DFT results

Ag<sub>7</sub>Zn<sub>2</sub>Ga<sub>2</sub> (Imm2); r²SCAN; field gradient Vzz (Ga): 3.92 ×10²¹ V/m²; field gradient's asymmetry (Ga): 0.23; quadrupole coupling size (Ga): 16.2 MHz; highest NQR line (Ga): 8.18 MHz